DFT results

IrPtNi2Si4 in Pm, neutral Ni interstitial, 32-atom cell by DFT-LDA => D(E) averaged from about 0.4 eV below to about 0.4 eV above E_F 0.263 states/eV per atom
ReMoS2Te2 in P3m1 by DFT-LDA => D(E) averaged from about 0.4 eV below to about 0.4 eV above E_F 0.419 states/eV per atom
Co₂Al₅ in P6₃/mmc by SCAN (remark: doubtful: the average over energy may be far from the value at the Fermi level itself, and can even change the other way) => D(E) averaged from about 0.4 eV below to about 0.4 eV above E_F 0.260 states/eV per atom
HfOTe in P3m1 by AM05 (remark: doubtful: the average over energy may be far from the value at the Fermi level itself, and can even change the other way) => D(E) averaged from about 0.4 eV below to about 0.4 eV above E_F 0.428 states/eV per atom
PbSiGe₂ in R3m, neutral Pb on the Si site (Pb(Si)), 28-atom cell by GGA-PBEsol => D(E) averaged from about 0.4 eV below to about 0.4 eV above E_F 0.159 states/eV per atom
SnSi₅ in P-3m1, substitutional In on the Si site (In(Si)) (site 4 of 5), 1 in 30 by r2SCAN meta-GGA => D(E) averaged from about 0.4 eV below to about 0.4 eV above E_F 0.092 states/eV per atom
Si₂GeSn in P3m1 by DFT-LDA => D(E) averaged from about 0.4 eV below to about 0.4 eV above E_F 0.096 states/eV per atom
GeSSe in P-3m1, substitutional In on the Ge site (In(Ge)) (next to 6 Se), 4.17% In by r²SCAN+D3(BJ) => D(E) averaged from about 0.4 eV below to about 0.4 eV above E_F 0.174 states/eV per atom
TiHfCN in R3m, neutral Hf vacancy (V(Hf)), 28-atom cell by PW91 => D(E) averaged from about 0.4 eV below to about 0.4 eV above E_F 0.197 states/eV per atom
TiNbSi₄ in Amm2, neutral Nb vacancy (V(Nb)), 30-atom cell by AM05 => D(E) averaged from about 0.4 eV below to about 0.4 eV above E_F 0.307 states/eV per atom
ZrTi₄N₅ in R-3m, neutral interstitial B atom (Bᵢ), 40-atom cell by WC => D(E) averaged from about 0.4 eV below to about 0.4 eV above E_F 0.379 states/eV per atom
WVS₄ in P-6m2 by rev-vdW-DF2 => D(E) averaged from about 0.4 eV below to about 0.4 eV above E_F 0.319 states/eV per atom, spin polarization P close to the Fermi level -17.13 %, highest spin moment of any atom 0.642 μ_B
Zr₆CN₃ in R3 by RPBE => D(E) averaged from about 0.4 eV below to about 0.4 eV above E_F 0.549 states/eV per atom
PtCuAl₄ in I422 by RPBE => D(E) averaged from about 0.4 eV below to about 0.4 eV above E_F 0.373 states/eV per atom
Nb₅W₃Se₈S₈ in P1 by PBE+D3(BJ) (remark: doubtful) => D(E) averaged from about 0.4 eV below to about 0.4 eV above E_F 0.505 states/eV per atom
Cu by DFT-LDA => D(E) averaged from about 0.4 eV below to about 0.4 eV above E_F 0.318 states/eV per atom
Ta₃NbTi₂C₆ in Pm, neutral interstitial N atom (Nᵢ), 24-atom cell by vdW-DF-cx => D(E) averaged from about 0.4 eV below to about 0.4 eV above E_F 0.301 states/eV per atom
CuAgCd in Cmcm by r2SCAN meta-GGA => D(E) averaged from about 0.4 eV below to about 0.4 eV above E_F 0.331 states/eV per atom
NiIrGeSi in Pmm2 by GGA-PBE => D(E) averaged from about 0.4 eV below to about 0.4 eV above E_F 0.319 states/eV per atom
ZrSnSe₄ in Imma by GGA-PBE => D(E) averaged from about 0.4 eV below to about 0.4 eV above E_F 0.278 states/eV per atom
Ga₃AsSb₂ in P3m1, neutral Sb on the As site (Sb(As)), 24-atom cell by GGA-PBEsol (remark: doubtful) => D(E) averaged from about 0.4 eV below to about 0.4 eV above E_F 0.044 states/eV per atom
Ta₆AlSiC₄ in P-6m2, substitutional N on the C site (N(C)) (site 1 of 2), 1 in 16 by GGA-PBEsol => D(E) averaged from about 0.4 eV below to about 0.4 eV above E_F 0.331 states/eV per atom
LuNi₂B₂C in I4/mmm, substitutional Al on the Ni site (Al(Ni)), 25% Al by rSCAN => D(E) averaged from about 0.4 eV below to about 0.4 eV above E_F 0.319 states/eV per atom
La₂CoNi₇Zn₂ in P-6m2 by optB88-vdW => D(E) averaged from about 0.4 eV below to about 0.4 eV above E_F 0.872 states/eV per atom, spin polarization P close to the Fermi level -24.18 %, highest spin moment of any atom 0.849 μ_B